First-principles data

Formula, System, Method, Remark, Result
the aqueous cleavage of the Si-O bond of Si(OH)F2-OSiH3 (a cluster model of SiO2) by F⁻, "4 further explicit waters, etchant at 1 mol/L, associative path", LC-ωPBE-D3(BJ)/SMD//B3LYP-D4, "this method missed its lab check; in ωB97M-V/SMD it lies below a neighboring minimum, so is no barrier from that side", "Gibbs energy of the fourth transition state relative to the separated reactants (H transfer, 25 °C) 42.1 kJ/mol"
Si–N bond cleavage by H3PO4 together with H3O⁺ in the silicon nitride cluster model Si(NH2)2(OH)-NHSiH3 in aqueous solution, "associative reaction path, 1 M etchant as a preformed complex, 3 added explicit waters", ωB97M-V/C-PCM//B3LYP-D4, "this method missed its lab check; no saddle was found, so a constrained structure stands in for it", "Gibbs energy of the fourth transition state relative to the separated reactants (Si-N breaks, 25 °C) -37.9 kJ/mol"